Computed values

Q: What does r²SCAN give for Sr4WSnO8 (P4/mmm)?
A: The density of states within about 0.4 eV of the Fermi level is 0.186 states/eV per atom.

Q: What does rev-vdW-DF2 give for ZrAs2O6F2 (P-3m1) (+2.4% uniaxial strain along [0001], other dimensions held)?
A: The computed band gap is 3.5 eV.

Task: estimate the HSE06 result for LiNbFeSn (F-43m) (+1% (001) biaxial strain).
Answer: volume 14 Å³/atom

Task: estimate the mBEEF result for AuAgPd6In4 (P3m1).
Answer: reflectance at 589 nm 61.53 %, refractive index at 589 nm 1.646, extinction coefficient at 589 nm 3.181, refractive index at 193 nm 1.478 and extinction coefficient at 193 nm 1.659

Task: estimate the optB88-vdW result for CsNa2PO4 (I-42m) (at the lattice parameters of CsNa2VO4).
Answer: mean electron effective mass 0.44 m_e

Task: estimate the GGA-PBEsol result for ordered Sn0.5Ge0.5Pb5 (P3m1).
Answer: bulk modulus 33 GPa

Q: What does PET-MAD-S 1.6 (machine-learned potential) give for MoNiAg2Al6 (Amm2) (at 6 GPa)?
A: The volume is 14 Å³/atom.

Q: What does SevenNet-0 (machine-learned potential) give for AuAgCl6 (P312)?
A: The lowest optical phonon at the zone centre (negative if imaginary) is 25.85 cm⁻¹.

Task: estimate the r²SCAN result for Fe2Te3O12 (P21/c) (remark: not the ground state).
Answer: density 4.426 g/cm³, mean distance to the nearest neighbour 1.833 Å, lattice constant a 8.903 Å, lattice constant b 9.334 Å, lattice constant c 15.08 Å and β of the conventional cell 124.7 °

Q: What does LDA give for ScTaBi (I4/mmm)?
A: The computed band gap is 0.0 eV.

Task: estimate the GGA-PBEsol result for MnFe3S4 (P-42m).
Answer: density 4.537 g/cm³, mean distance to the nearest neighbour 2.142 Å, lattice constant a 5.062 Å, lattice constant c 5.009 Å and mean distance from the S site to its 4 nearest neighbours 2.156 Å

Task: estimate the HSE06 result for Al7AsSb6 (I-4m2).
Answer: computed smallest direct gap 1.562 eV, shear modulus (Hill average) 34.00 GPa, Young's modulus (Hill average) 85.42 GPa, elastic constant C11 109.6 GPa, elastic constant C12 23.45 GPa and elastic constant C13 42.39 GPa